{"formula": "La3Pd4Zn4", "sg": "Immm, #71", "xc": "optB88-vdW", "density of states N(E) averaged over approximately E_F ± 0.4 eV [states/eV per atom]": 0.547}
{"formula": "Ag3Au5Al6", "sg": "Amm2", "case": "at 5 GPa", "xc": "MVS", "remark": "doubtful", "density of states N(E) averaged over approximately E_F ± 0.4 eV [states/eV per atom]": 0.185}
{"formula": "Co2Pt3Pd2", "sg": "C2/m", "case": "spins ferromagnetic", "xc": "TM", "density of states N(E) averaged over approximately E_F ± 0.4 eV [states/eV per atom]": 1.024, "degree of spin polarisation around E_F [%]": -38.21, "largest local magnetic moment (spin contribution) [μ_B]": 2.059}
{"formula": "Zr3Ni4Si3Ge", "sg": "Imm2, #44", "case": "-3% (001) biaxial strain, out-of-plane dimension fixed", "xc": "r²SCAN", "density of states N(E) averaged over approximately E_F ± 0.4 eV [states/eV per atom]": 0.349, "energy relative to the unstrained structure [meV/atom]": 37.55, "avg. in-plane stress (+ = tension) [GPa]": -15.10}
{"formula": "TaRuCoGa", "sg": "P-43m", "xc": "PBEsol", "density of states N(E) averaged over approximately E_F ± 0.4 eV [states/eV per atom]": 0.530, "degree of spin polarisation around E_F [%]": 12.35, "largest local magnetic moment (spin contribution) [μ_B]": 0.653, "energy relative to the ordered F-43m structure [meV/atom]": -40.56}
{"formula": "CdHgSe2", "sg": "P4/mmm, #123", "case": "external pressure of 1.5 GPa", "xc": "PBEsol", "density of states N(E) averaged over approximately E_F ± 0.4 eV [states/eV per atom]": 0.384}
{"formula": "SiSb2Te4", "sg": "R3m, #160", "case": "ordered R3m structure with 10% unlike-atom pairs", "xc": "rev-vdW-DF2", "density of states N(E) averaged over approximately E_F ± 0.4 eV [states/eV per atom]": 0.366, "energy relative to the R-3m ordering with 40% unlike pairs [meV/atom]": 20.56}
{"formula": "Sr2Au10AlGa", "sg": "P-4m2", "case": "-1% uniaxial strain along [001]", "xc": "r²SCAN", "density of states N(E) averaged over approximately E_F ± 0.4 eV [states/eV per atom]": 0.314, "longitudinal stress in uniaxial tension (+) or compression (−) [GPa]": -1.445}
{"formula": "Hf2ZrNi4Si4", "sg": "Immm", "case": "-1% uniaxial strain along [001]", "xc": "HSE06", "density of states N(E) averaged over approximately E_F ± 0.4 eV [states/eV per atom]": 0.233, "energy relative to the unstrained structure [meV/atom]": 1.419, "longitudinal stress in uniaxial tension (+) or compression (−) [GPa]": -3.454}
{"formula": "Pt5NiSb", "sg": "P4/mmm", "xc": "LDA", "density of states N(E) averaged over approximately E_F ± 0.4 eV [states/eV per atom]": 1.075, "largest local magnetic moment (spin contribution) [μ_B]": 0.604}
{"formula": "SnTaPt2Se8", "sg": "P2/m, #10", "xc": "r²SCAN", "density of states N(E) averaged over approximately E_F ± 0.4 eV [states/eV per atom]": 0.245}
{"formula": "Mn3Co2PtIr2", "sg": "Fmm2, #42", "case": "at the lattice parameters of Mn3Co2PtNi2", "xc": "r²SCAN", "remark": "doubtful: it relaxed to a cell whose proportions differ from the given one's by over 8%", "density of states N(E) averaged over approximately E_F ± 0.4 eV [states/eV per atom]": 0.851, "largest local magnetic moment (spin contribution) [μ_B]": 3.584}